formula	symmetry	system	theory	remark	conduction-band effective mass [m0]
orthorhombic KTl2AgH4	No. 44	-	DFT-r2SCAN	-	0.37
CdZnSiGeAs4	I-4	-	LDA+U	-	0.04
monoclinic CaSn2Br6	No. 12	2D sheet, number of layers: 1	r²SCAN-L	-	0.50
monoclinic CdMg2S2Se	No. 8	-	DFT-HSE06	-	0.21
Rb2Al2As2O	P-1	-	DFT-r2SCAN	-	0.36
orthorhombic BaSrSi	No. 62	-	LAK	-	0.18
monoclinic In3GaAl2P6	No. 8	-	SCAN+rVV10	doubtful	0.35
SiSe2	P-4m2	sheet, 3 layers	rVV10	-	0.19
monoclinic In3GaSbAs3	No. 6	-	DFT-r2SCAN	doubtful: the gap is so narrow that the bands may be inverted	0.08
monoclinic MgSn5Te6	No. 12	-	rSCAN	doubtful: the gap is so narrow that the bands may be inverted	0.22
monoclinic Ga4Se3S	No. 12	2D sheet, 3 ML	r²SCAN-L	-	0.21
orthorhombic HMgOF	No. 31	-	r²SCAN-L	-	0.48
rhombohedral Po2Bi2S	No. 166	-	HSE06+D3	doubtful: the gap is so narrow that the bands may be inverted	0.04
monoclinic In8Te2Se3S3	No. 8	2D sheet, 2 ML	r²SCAN+D3(BJ)	-	0.20
monoclinic Pd2GeO6	No. 12	2D sheet, 2 ML	rVV10	-	1.16
monoclinic Cs2CdAsH	No. 11	-	DFT (LDA)	-	0.34
tetragonal Rb2SnBrCl5	No. 107	-	DFT-HSE06	-	0.51
monoclinic Rh2BiPS2	No. 4	-	WC	-	0.46
monoclinic LiCrBr4	No. 10	2D sheet, 3 ML	LDA+U	-	0.93
monoclinic Cu2CdIn2Se5	No. 8	-	DFT-HSE06	-	0.08
triclinic Cs3KH4S2Se2	No. 1	-	MS-B86bl	-	0.45
RbNbI4Cl2	P-1	-	DFT (LDA)	doubtful	1.18
triclinic BiSb7O12	No. 1	-	DFT-r2SCAN	-	0.80
tetragonal Ac4Cu4O4SeS3	No. 107	-	DFT-r2SCAN	-	0.36